Calculated properties

We ran r2SCAN with spin-orbit coupling in second variation on potassium manganese tungsten fluoride (KMnWF₆) (Pmmm, No. 47) and found that its MAE per unit volume K from r2SCAN is 8.44 MJ/m³, its magnetic anisotropy energy (MAE) per magnetic atom calculated with the r²SCAN functional is 3.844 meV and its orbital magnetic moment of the most magnetic atom (r2SCAN) is -0.001 Bohr magnetons.